We ran r²SCAN+U on the (10-10) CaCo2F6 surface in P-31m (a half layer of CaF2 termination above CoF2) and found that its moment within spheres of topmost atoms (Co) is 2.56 μB.